gaseous NiBr2; r2SCAN-D4//PBE0-D3(BJ); energy of the broken-symmetry singlet relative to the triplet 53.8 kJ/mol